Calculated properties

At the DFT-LDA level, Ba$_2$RuZnN in P4/mmm, no. 123 shows a density of electronic states g(E) within roughly 0.2 eV on either side of the Fermi level of 0.554 states/eV per atom, a G$_{Hill}$ of 33.84 GPa, a Hill-averaged Young's modulus of 87.60 GPa, an elastic stiffness coefficient c$_{11}$ of 123.3 GPa, an elastic stiffness coefficient c$_{12}$ of 12.92 GPa and an elastic stiffness coefficient c$_{13}$ of 30.13 GPa. According to r²SCAN, Ti$_5$In$_2$ in C2/m, no. 12 (uniaxial [001] strain of -2%) has a density of electronic states g(E) within roughly 0.2 eV on either side of the Fermi level of 0.908 states/eV per atom, an energy relative to the unstrained structure of 2.650 meV per atom and a uniaxial stress (tension positive) of -2.067 GPa. At the r²SCAN level, Ga$_2$Al$_2$N$_3$P in Cm, no. 8 (uniaxial strain ∥ [001]: +2%, transverse dimensions constant) shows a density of electronic states g(E) within roughly 0.2 eV on either side of the Fermi level of 0.024 states/eV per atom, an energy relative to the unstrained structure of 3.903 meV per atom and a uniaxial stress (tension positive) of 4.884 GPa. At the vdW-DF-C09 level, Ir$_3$Pt$_2$Al$_5$ in P4/mmm, no. 123 (+1% biaxial strain parallel to (001)) shows a density of electronic states g(E) within roughly 0.2 eV on either side of the Fermi level of 0.263 states/eV per atom. At the GGA-PBEsol level, TiVCr$_2$N$_4$ in Pmmm, no. 47 (remark: doubtful) shows a density of electronic states g(E) within roughly 0.2 eV on either side of the Fermi level of 0.488 states/eV per atom, a spin polarisation near the Fermi level of -14.93 % and a largest on-site spin moment of 2.225 μ_B. According to rev-vdW-DF2, RuCoCuAl in P4mm, no. 99 (shear strain of +2.25% between the [001] and [110] directions) has a density of electronic states g(E) within roughly 0.2 eV on either side of the Fermi level of 1.216 states/eV per atom, a mean Fermi speed of 2.550 10⁵ m/s, a spin polarisation near the Fermi level of -35.50 % and a largest on-site spin moment of 0.969 μ_B. According to r²SCAN, IrCu$_6$ in R-3m, no. 166 (uniaxial [0001] strain of +1%) has a density of electronic states g(E) within roughly 0.2 eV on either side of the Fermi level of 0.377 states/eV per atom, an energy relative to the unstrained structure of 0.963 meV per atom and a uniaxial stress (tension positive) of 2.729 GPa. According to optB86b-vdW, LuAgP$_2$ in P4/nmm, no. 129 has a density of electronic states g(E) within roughly 0.2 eV on either side of the Fermi level of 0.267 states/eV per atom. According to OFR2, TiOsFeAl in F-43m, no. 216 (+3.6% (001) biaxial strain, out-of-plane dimension fixed) has a density of electronic states g(E) within roughly 0.2 eV on either side of the Fermi level of 0.792 states/eV per atom, a mean Fermi speed of 2.341 10⁵ m/s, a spin polarisation near the Fermi level of -78.40 %, a largest on-site spin moment of 1.154 μ_B, an energy relative to the unstrained structure of 46.34 meV per atom and a mean in-plane stress (negative in compression) of 15.09 GPa. According to r²SCAN, SrCoGaO6 in P312 has a density of electronic states g(E) within roughly 0.2 eV on either side of the Fermi level of 0.665 states/eV per atom, a spin polarisation near the Fermi level of -100 % and a largest on-site spin moment of 1.388 μ_B. At the LAK level, Hg$_2$ZnSb$_2$ in P3m1, no. 156 (-0.5% biaxial strain parallel to (0001)) shows a density of electronic states g(E) within roughly 0.2 eV on either side of the Fermi level of 0.404 states/eV per atom. At the DFT-LDA level, PtRu in R-3m, no. 166 shows a density of electronic states g(E) within roughly 0.2 eV on either side of the Fermi level of 1.425 states/eV per atom and a mean Fermi speed of 4.332 10⁵ m/s. At the mBEEF level, SbSiSe in P4/nmm, no. 129 shows a density of electronic states g(E) within roughly 0.2 eV on either side of the Fermi level of 0.574 states/eV per atom. At the r²SCAN level, Cr7Ga3 in C2/m (remark: doubtful) shows a density of electronic states g(E) within roughly 0.2 eV on either side of the Fermi level of 0.354 states/eV per atom, a spin polarisation near the Fermi level of -4.46 %, a G$_{Hill}$ of 74.58 GPa, a Hill-averaged Young's modulus of 175.4 GPa, a largest on-site spin moment of 3.151 μ_B and a Voigt-Reuss-Hill Poisson ratio ν$_{VRH}$ of 0.176. According to DFT-LDA, Sc$_5$Bi$_4$S in I4/mmm, no. 139 has a density of electronic states g(E) within roughly 0.2 eV on either side of the Fermi level of 0.327 states/eV per atom. According to GGA-PBEsol, BaRu$_2$SiP in I4mm, no. 107 has a density of electronic states g(E) within roughly 0.2 eV on either side of the Fermi level of 0.395 states/eV per atom. At the mBEEF level, ZrRh$_6$Al in P4/mmm, no. 123 (-1% biaxial strain parallel to (001)) shows a density of electronic states g(E) within roughly 0.2 eV on either side of the Fermi level of 0.718 states/eV per atom. According to rVV10, CrCo$_2$Ir$_2$ZnGa$_2$ in P4mm, no. 99 has a density of electronic states g(E) within roughly 0.2 eV on either side of the Fermi level of 0.517 states/eV per atom, a spin polarisation near the Fermi level of 48.52 % and a largest on-site spin moment of 1.908 μ_B. According to TM, AgAu$_2$InBi$_2$ in P-4m2, no. 115 (at the lattice parameters of AgAu$_2$InSb$_2$) has a density of electronic states g(E) within roughly 0.2 eV on either side of the Fermi level of 0.351 states/eV per atom. According to DFT-LDA, NbCr3CN3 in P3m1 has a density of electronic states g(E) within roughly 0.2 eV on either side of the Fermi level of 0.455 states/eV per atom. At the r²SCAN level, PtZn$_8$ in I4/mmm, no. 139 shows a density of electronic states g(E) within roughly 0.2 eV on either side of the Fermi level of 0.231 states/eV per atom. At the r²SCAN level, L10 NbIr shows a density of electronic states g(E) within roughly 0.2 eV on either side of the Fermi level of 0.776 states/eV per atom and a mean Fermi speed of 6.415 10⁵ m/s. At the GGA-PBEsol level, Ir$_5$Ni$_3$ in I-4m2, no. 119 shows a density of electronic states g(E) within roughly 0.2 eV on either side of the Fermi level of 1.603 states/eV per atom. At the OFR2 level, Zr$_6$WSb$_2$ in P-62m, no. 189 shows a density of electronic states g(E) within roughly 0.2 eV on either side of the Fermi level of 0.774 states/eV per atom. At the GGA-PBEsol level, BaPtGe$_2$ in R-3m, no. 166 shows a density of electronic states g(E) within roughly 0.2 eV on either side of the Fermi level of 0.381 states/eV per atom and a mean Fermi speed of 5.825 10⁵ m/s. According to WC, B$_4$N$_3$As in Amm2, no. 38 has a density of electronic states g(E) within roughly 0.2 eV on either side of the Fermi level of 0.021 states/eV per atom. At the r²SCAN level, C$_2$CuN$_2$Se$_2$ in C2/m, no. 12 (under an applied pressure of 0.5 GPa) shows a density of electronic states g(E) within roughly 0.2 eV on either side of the Fermi level of 0.240 states/eV per atom, a spin polarisation near the Fermi level of -12.45 % and a largest on-site spin moment of 0.221 μ_B. At the r2SCAN+SOC level, YPo in P6$_3$/mmc, no. 194 shows a density of electronic states g(E) within roughly 0.2 eV on either side of the Fermi level of 0.655 states/eV per atom. At the GGA-PBEsol level, Ba$_2$Zn$_7$Sn in P-4m2, no. 115 shows a density of electronic states g(E) within roughly 0.2 eV on either side of the Fermi level of 0.633 states/eV per atom. At the WC level, Ta$_4$V$_5$ in I4/mmm, no. 139 (at the lattice parameters of Ta$_4$Nb$_5$) shows a density of electronic states g(E) within roughly 0.2 eV on either side of the Fermi level of 1.925 states/eV per atom. At the r²SCAN level, CdSnSTe in I-4m2 shows a density of electronic states g(E) within roughly 0.2 eV on either side of the Fermi level of 0.172 states/eV per atom. At the r2SCAN+SOC level, PtHg$_4$Cu$_3$ in Pmmm, no. 47 shows a density of electronic states g(E) within roughly 0.2 eV on either side of the Fermi level of 0.281 states/eV per atom.